Calculated properties

tetragonal Pd5Al7 (I4mm, tetragonal) by SevenNet-l3i5 (machine-learned potential) -> cell volume per atom 17.2 Å^3/atom